Computed values

Calculations on LaIr4B4 (space group P42/n) (r2SCAN structure) with PBEsol + Boltzmann transport with a constant mean free path (remark: not checked against measurements) yield a [ρ(B) − ρ(0)]/ρ(0) (orbital, B ⊥ J, mean of three axes, Bλ = 100 T nm) of 2.0 %, a [ρ(B) − ρ(0)]/ρ(0) (orbital, B ⊥ J, mean of three axes, Bλ = 1000 T nm) of 49 %, an ordinary (orbital) longitudinal magnetoresistance averaged over three axes at a field–mean-free-path product of 100 T nm of 1.1 % and an ordinary (orbital) longitudinal magnetoresistance averaged over three axes at a field–mean-free-path product of 1000 T nm of 28 %. With ωB97X-D3(BJ), we obtain for gaseous InFBr2⁺ (doublet, cation of: dibromofluoroindium) a zero point energy (ZPE) of 0.090 eV. With r²SCAN+rVV10, we obtain for one N2 molecule in Si46N32C26H28 model of a-SiCN:H at 21 at% H (at one cell's bottleneck, in a ring of 11 Si, 5 C and 6 N atoms, centred 1.77 Å from the nearest atom of the undisturbed glass, closest contact N to H 2.08 Å) (remark: not checked against measurements; the glass is a bond-switching model; for the intact gas, which may also react with the glass; the top is approximate, as no saddle converged) an activation energy for permeation, from the gas phase to the top of the easiest path through the glass of 0.64 eV and a ZPE correction to the activation energy of permeation of 0.04 eV. Calculations on the gas-phase dissociation toluene⁺ → C7H7 (SMILES Cc1[c]cccc1) + H⁺ with ωB97M-V//ωB97X-D3(BJ) (remark: not checked against measurements) yield a dissociation energy at 0 K of 9.64 eV. With B2GP-PLYP-D3(BJ)//ωB97X-D3(BJ), we obtain for the BF⁺ + Cl + 2e⁻ channel in electron ionization of gaseous BFCl (remark: not checked against measurements) a thermochemical threshold E_th(0 K) of 13.77 eV. With optB88-vdW//rev-vdW-DF2, we obtain for the reaction TaF5* → TaF4* + F* on Al-terminated Al3Ta(110) (remark: the same calculation in rev-vdW-DF2 missed its lab check) an energy barrier for the surface reaction from the adsorbed initial state of 0.12 eV and a transition-state level on the energy profile, with the gas-phase reactant as zero of -2.22 eV. Calculations on a metal with a share of the trapped electrons at interstitial H (charge -1; with two electrons trapped on metals) in indium gallium oxide (amorphous, 1 In per 5 Ga) with LAK ΔSCF on r²SCAN geometries (remark: not checked against measurements; a learned potential made the glass; without the cell's charged background, about 0.2 eV higher per unit of positive charge; some sites include a lasting rearrangement of the glass; most sites are probably less stable than at charge +1) yield a Ga 2p ⟨ΔE_b⟩ over 5 Ga sites (zero at the mean Ga binding energy of the film without defects) of -0.59 eV, a Ga 2p BE shift vs. the defect-free film's Ga mean (lowest of 5 Ga sites) of -0.74 eV, a shift in Ga 2p core-electron binding energy (ΔCEBE) from the Ga average of the film without defects, maximum of 5 gallium sites of -0.31 eV, an In 3d ⟨ΔE_b⟩ over 8 In sites (zero at the mean In binding energy of the film without defects) of -0.40 eV, an In 3d BE shift vs. the defect-free film's In mean (lowest of 8 In sites) of -0.67 eV and a shift in In 3d core-electron binding energy (ΔCEBE) from the In average of the film without defects, maximum of 8 indium sites of -0.17 eV. With LDA on rescaled PBEsol geometries, we obtain for the (132) surface plane of Al (space group Fm-3m, No. 225) (unreconstructed, vicinal to (111)) (remark: not checked against measurements) a surface formation energy of 1.2 J m⁻². In the lab, Al (fcc, Fm-3m) shows a mean surface energy of 1.1 J/m². Calculations on interstitial N in β-Ga2O3 (space group C2/m) (charge +2, C1 symmetry) with RPBE at r²SCAN's lattice yield a minimum N-O bond distance at the defect site of 1.304 Å. With r2SCAN, we obtain for diffusion of the Sc vacancy along the Σ5 (210)[001] symmetric tilt grain boundary in L12 Al3Sc (remark: not checked against measurements) a ΔE_m ([001]) of 2.15 eV, a ΔE_m ([1-20]) of 2.59 eV, a minimum migration barrier over directions, relative to the bulk value of -1.72 eV and a migration barrier in the easiest direction minus the bulk's, plus the segregation energy of -2.04 eV. With transition-state theory on HSE06-D3(BJ)//r²SCAN+rVV10, we obtain for the reaction O-H* + Hf(OtBu)4 → O-Hf(OtBu)3* + tBuOH (Hf(OtBu)4 = tetrakis(tert-butoxo)hafnium) at a full inhibitor layer of trimethoxy(propyl)silane (bound by Si(nPr)(OMe)3 + H* → SiC5H13O2* + CH4O; 2.5 per nm²), less one molecule per cell, on amorphous HfO2 with 6.7 OH per nm² (1.19 nm² cell, gas at 10 Pa) (remark: not checked against measurements; crowded by its periodic images; from a constrained structure, not a true saddle; one patch of a glass that a learned potential made; the top may be a constrained point on the way into the layer; with estimated vibrations) an Arrhenius activation energy E_a with the adsorbed state as initial state, T = 250 °C of 1.25 eV and a lg(k/s⁻¹) for the reaction starting from the adsorbed state, 250 °C of -3.3. Calculations on a free-standing [110] NW (diameter 0.47 nm) of TiAl (space group P4/mmm, No. 123) (indices of the four-atom cell, 3 atoms per repeat, as Al2Ti, in a competing spin state with moments of up to 1.52 μB that sum to 1.54 μB) with r2SCAN (remark: the relaxation wasn't fully converged; magnetic here, unlike the bulk, perhaps spuriously) yield an energy per 3-atom cell relative to the spin state with moments of up to 1.41 μB summing to 1.45 μB of 0.010 eV.